DFT results

the reaction Rh(cod)(Cp)* → Rh(cyclo[CCH2CH2CHCHCH2CH2CH])(Cp)* + H* on Rh(211) precovered with 1.1 (Cp) per nm² (1.78 nm² cell, cod: 1,5-cyclooctadiene) was studied in r2SCAN+rVV10//rev-vdW-DF2 (remark: the same calculation in rev-vdW-DF2 missed its lab check on clean surfaces' barriers; an adsorbate's ring lies on the surface, and has nearly left its metal; the slab's lower magnetic state isn't used), where its activation barrier relative to the adsorbed reactant equals 0.76 eV.
Within PBEsol on HSE06 geometries, substitutional hafnium on the aluminum site next to substitutional germanium on the aluminum site in AlN (charge -1, spin 1/2, about Cs symmetry, nucleus: N with 3 Al at 1.88 to 1.90 Å and 1 Ge at 2.00 Å, 4.11 Å from the atom with the most spin, mean of 2 alike) is found to have an a_iso(¹⁴N) of 16.2 MHz, a ¹⁴N dipolar HFCC A_dip (A∥ = A_iso + 2A_dip) of 1.42 MHz, a CQ(¹⁴N) of 1.38 MHz and a ∫(ρ↑ − ρ↓) dV over the atom's Voronoi cell of 0.032 electrons.